Crystal & Space group & Case & Method & Result \\
\hline
PmPt$_{6}$Bi & Fm$\bar{3}$m, no. 225 & - & r2SCAN & ρ 17.77 g/cm^3; formation energy with respect to competing phases 211 meV atom⁻¹; DOS at E$_{F}$ 0.41 per eV per atom \\
Cu$_{2}$B$_{3}$PS$_{4}$ & P1, no. 1 & - & PBE & net magnetic moment μ 0.00 μB per atom \\
YOs & Pm$\bar{3}$m, no. 221 & - & r2SCAN & B$_{0}$ 138 GPa \\
ScNiAl2 & Cmcm & - & r2SCAN & atomic volume 15.8 Å3/atom \\
Rb$_{4}$HfSiS$_{6}$ & Cm, no. 8 & spin-unpolarized & r2SCAN+rVV10 & formation energy from the elements -1.48 eV/atom \\
GdLaNa$_2$Te$_4$ & P2/m, No. 10 & - & r2SCAN+rVV10 & net magnetic moment μ 0.00 μB per atom \\
Rb$_{2}$Eu$_{2}$OTe$_{2}$ & I4/mmm, no. 139 & - & PBEsol & f → unoccupied band transition energy within Hubbard-I 1.5 eV \\
Be$_{2}$NbN$_{3}$ & C2/c, no. 15 & - & a learned potential, on a structure that the potential relaxed and DFT didn't & MLIP-relaxed volume (no DFT relaxation) 9.56 Å3/atom; energy of formation ΔE$_{f}$ from a machine-learned interatomic potential at the geometry optimized with that potential rather than DFT -1.014 eV/atom; MLIP energy above competing phases (MLIP-relaxed structure, no DFT relaxation) 107 meV atom⁻¹ \\